Q: What does DFT-HSE06 give for V_O in ordered Mg0.5Cd0.5O (Cm) (at (0.31, 0, 0.46), Wyckoff 2a) (remark: further charges may be stable)?
A: The ε(+2/0) − Ev is 1.31 eV and the Ec − ε(+2/0) is 1.11 eV.

Task: estimate the DFT-HSE06 result for the (La_Hf + W_Hf) complex in m-hafnia.
Answer: ε(−1/−2) − Ev 5.03 eV and Ec − ε(−1/−2) 0.66 eV

Q: What does DFT-HSE06 give for Co_V in CaBi6V4O20 (P-1) (crystallographic site 2i, (x, y, z) = (0.34, 0.38, 0.25))?
A: The ε(+1/0) − Ev is 0.30 eV, the Ec − ε(+1/0) is 3.68 eV, the ε(0/−1) − Ev is 0.66 eV, the Ec − ε(0/−1) is 3.32 eV, the ε(−1/−2) − Ev is 1.56 eV and the Ec − ε(−1/−2) is 2.42 eV.

Q: What does DFT-HSE06 give for Sr on In's site in SrIn2Se4 (Fddd) (site 32h at 0.09 0.0 0.95) (remark: further charges may be stable)?
A: The ε(0/−1) − Ev is 0.60 eV and the Ec − ε(0/−1) is 1.95 eV.